Computed values

Crystal, Symmetry, Method, Result
K2Mo4O13, P-1, hybrid DFT (HSE06), theoretical minimum direct band gap 4.62 eV; theoretical band gap in the presence of spin-orbit coupling 4.57 eV
Mn5O8Sn, C2, r2SCAN+U, compression modulus 144 GPa